Simulation summary

[transition-state theory on optB88-vdW//r2SCAN+rVV10 (no better than guessing on published processes)] bare Ru(0001) versus amorphous Si3N4 with 4.3 NH2 and 4.3 NH per nm², initial uptake of bis(ethylcyclopentadienyl)ruthenium after the inhibitor 1,3-dimethylimidazol-2-ylidene (100 Pa; a full layer wherever it stays), precursor at 10 Pa (remark: r2SCAN+rVV10 missed its lab check on sticking probabilities; first steps on ideal surfaces, not a film's selectivity; one patch of a glass that a learned potential made; the slab has a lower form; this approach missed its lab check on selectivity; uptake on Ru(0001) is rough; uptake on Si3N4 is rough): log10 of the ratio of the uptake rate on Ru(0001) to that on Si3N4 at 150 °C = -9.9, log10 of the ratio of the uptake rate on Ru(0001) to that on Si3N4 at 250 °C = -8.0, log10 of the ratio of the uptake rate on Ru(0001) to that on Si3N4 at 350 °C = -6.7